DFT results

At the r²SCAN+rVV10 level, the reaction Si-Si + H2 → Si-H + H-Si of one molecule with one Si-Si bond in silicon-rich amorphous SiN:H network in which H makes up 13% of the atoms (Si₅₂N₅₆H₁₆ cell) (at one 2.43 Å bond picked as typical, with the attacked Si bonded to 1 H, 2 N and 1 Si, and the leaving Si to 3 N and 1 Si at angles of 91°, 98° and 145° to the bond, in the product) (remark: the glass is a bond-switching model) shows a distance d between the Si at the site of attack and the leaving Si of 3.34 angstrom, an interatomic distance from the attacked Si center to the attacking H of the reacting molecule of 1.45 angstrom, a H(attacking)–H(transferred) distance of 1.72 angstrom and a distance between the leaving Si and the transferred H of 1.46 angstrom. According to r²SCAN+rVV10, the reaction Si-Si + H2 → Si-H + H-Si of one molecule with one Si-Si bond in SiOₓ (amorphous, x = 1.75, cell formula Si₄₀O₇₀) (at one 2.37 Å bond picked for a low transition state and for a low product, with the attacked Si bonded to 3 O and 1 Si, and the leaving Si to 3 O and 1 Si at angles of 107°, 110° and 112° to the bond, with the molecule beside it, before it reacts) (remark: the glass is a bond-switching model) has a distance d between the Si at the site of attack and the leaving Si of 2.37 angstrom, an interatomic distance from the attacked Si center to the attacking H of the reacting molecule of 3.36 angstrom, a H(attacking)–H(transferred) distance of 0.75 angstrom and a distance between the leaving Si and the transferred H of 4.09 angstrom. According to r²SCAN+rVV10, the reaction Si-Si + H2S → Si-SH + H-Si of one molecule with one Si-Si bond in silicon (amorphous, hydrogenated, 10 at.% H, cell formula H₁₂Si₁₀₈) (at one 2.36 Å bond picked as typical, with the attacked Si bonded to 4 Si, and the leaving Si to 4 Si at angles of 88°, 102° and 111° to the bond, with the molecule beside it, before it reacts) (remark: a learned potential made the glass; other bonds change too) has a distance d between the Si at the site of attack and the leaving Si of 2.38 angstrom, a d(Si–S) between the attacked atom and the S from the molecule of 2.98 angstrom, a S(molecule)–H(transferred) distance of 1.38 angstrom and a distance between the leaving Si and the transferred H of 2.56 angstrom.